{"formula": "ScHf3S6", "sg": "C2/m", "xc": "r²SCAN+rVV10", "ΔHf [eV per atom]": -1.9}
{"formula": "monoclinic ordered Sr0.5Ca0.5Ga2O4", "sg": "P2_1/c", "xc": "HSE06 hybrid DFT", "ΔHf [eV per atom]": -2.3}
{"formula": "orthorhombic Cu2SnTe4Tl2", "sg": "Fmm2", "xc": "r²SCANh", "ΔHf [eV per atom]": -0.3}
{"formula": "normal spinel magnesium aluminium oxide", "xc": "r2SCAN meta-GGA", "ΔHf [eV per atom]": -3.3, "observed": "formation enthalpy -2315 kJ/mol (cubic)"}